First-principles data

formula	symmetry	theory	bulk modulus [GPa]	experiment
ZnAs2	P21/c	r2SCAN	60	bulk modulus = 56 GPa
K6SrBr8	Fm-3m	r2SCAN	13	-
Fe8Pt	#139	r2SCAN	192	-
cobalt arsenate (Co3(AsO4)2)	#14	r2SCAN+U	123	-
Y3Ni3Ga8	#71	r2SCAN	101	-
TiNiAs	Pnma	r2SCAN	177	-
Fe5B2	#65	r2SCAN	208	-
manganese orthosilicate olivine	-	r2SCAN+U	129	bulk modulus = 128 GPa (298 K, isothermal)
SbS2	P21	r2SCAN+rVV10	20	-
TaMnCo4	F-43m	r2SCAN	199	-
HfSe	#187	r2SCAN+rVV10	141	-
Ta6Fe16Ge7	#225	r2SCAN	172	-